Simulation summary

| Compound | Symmetry | System | Functional | Remark | Result |
|---|---|---|---|---|---|
| β-MoMgO4 | - | hydrogen at an interstitial site (H(i)) | r2SCAN with HSE06 band edges | - | emission width at 300 K (hole capture at charge 0) 0.70 eV |
| SnSrO3 | Cmcm, no. 63 | substitutional nitrogen impurity at the oxygen site (N(O)), site 8f at 0 0.37 0.55 | hybrid DFT (HSE06) | - | transition level above valence band (0/-1) 2.71 eV; transition level below conduction band (0/-1) 1.42 eV |
| Mg3WN4 | Pmn21 | (110) surface, ending in Mg over N and Mg | DFT (r2SCAN) | - | surface energy 1.29 J/m2 |
| chalcopyrite AlAgSe2 | - | substitutional fluorine impurity at the selenium site (F(Se)), in the growth that favours it most | r2SCAN with HSE06 band edges | - | formation energy with Fermi level at valence band top (charge +1) 0.53 eV; formation energy with Fermi level at valence band top (charge 0) 2.70 eV; formation energy with Fermi level at valence band top (charge -1) 3.87 eV |
| spinel MgY2S4 | - | yttrium interstitial (Y(i)), in the growth that favours it most | r2SCAN with HSE06 band edges | further charges may be stable | formation energy with Fermi level in mid gap -1.62 eV |
| Si | - | helium interstitial migration, diamond-cubic, net charge 0 | DFT (r2SCAN) | - | migration barrier (in all three dimensions) 0.75 eV |
| LaMg2 | P63/mmc | (10-11) surface, ending in 2 Mg over Mg | DFT (r2SCAN) | - | work function 3.50 eV |
| double perovskite YBa2SbO6 | - | substitutional manganese impurity at the antimony site (Mn(Sb)) | r2SCAN with HSE06 band edges | - | unpaired electrons (charge -4) 4 |
| CuTmGe | P63/mmc, no. 194 | (10-10) surface plane, terminated by a half-occupied layer of Tm, with CuGe beneath | DFT (r2SCAN) | - | tensile surface stress averaged over directions -0.4 N/m |
| NbBr4 | C2/m, no. 12 | (20-1) surface plane, terminated by 3 Br, with Br beneath | r2SCAN+rVV10 | - | surface energy 0.13 J/m2 |
| PbFe2(AsO4)2(OH)2 | C2/m | (20-1) surface, ending in O over O, As, H and O | r2SCAN+U | - | surface energy 0.68 J/m2 |
| ordered SrSe0.2S0.8 | C2/m, no. 12 | vacant selenium site (Va(Se)), in the growth that favours it most | r2SCAN+rVV10 with HSE06 band edges | further charges may be stable | formation energy with Fermi level at valence band top (charge +2) -3.83 eV; formation energy with Fermi level at valence band top (charge +1) -2.35 eV; formation energy with Fermi level at valence band top (charge 0) 0.43 eV |